[HSE06+D3] BiSeCl (#59): lowest ω_opt(Γ) (< 0 if imaginary) = -46.28 cm⁻¹
[r2SCAN+D3(BJ)] Sn3TeSe8 (#166), sheared by +0.75% between the [11-20] and [0001] axes: E_strained − E_unstrained = 0.038 meV per atom, τ = 0.061 GPa, density of states within about 0.4 eV of the Fermi energy = 0.117 states/eV per atom
[r2SCAN] β-Y2Si2O7 (#12), +1.5% (100) biaxial strain, out-of-plane dimension fixed: computed minimum direct energy gap = 5.361 eV
[mBJ] copper indium gallium oxide (Cu2InGaO4) (#10): computed VBM–CBM gap = 0.9 eV
[HISS+SOC] VWPt6 intermetallic (#187): computed VBM–CBM gap = 0.0 eV
[r2SCAN] ZrPdNiSn (F-43m): lattice parameter along the a axis = 6.446 Å, crystal density = 9.303 g/cm³, mean distance to the closest neighbouring atom = 2.791 Å
[HSE06] Al4NPBi2 (#6): computed VBM–CBM gap = 0.0 eV
[PET-OMat-S (machine-learned potential)] Al5P3BiSb (#160) (remark: without LO-TO splitting): maximum zone-center phonon frequency (no LO-TO splitting) = 426 cm⁻¹